Formula; Space group; Theory; Shear modulus [GPa]; Young's modulus [GPa]; Poisson ratio; Density [g/cm³]; Hydrostatic bulk modulus [GPa]; Universal anisotropy index
CrPd₆Cu; P4/mmm; r2SCAN; 56.2; 152; 0.35; 10.8; 173; 0.94
CoSnO3; R3c; r²SCAN+U; 84.7; 222; 0.31; 6.64; 191; 0.03
Sr3Pt3Bi4; I-43d; r²SCAN+rVV10; 15.6; 43.3; 0.39; 10.2; 62.8; 0.13
Y₄MgAgAl₂; R3̄m; r2SCAN; 37.9; 94.7; 0.25; 4.58; 63.2; 0.85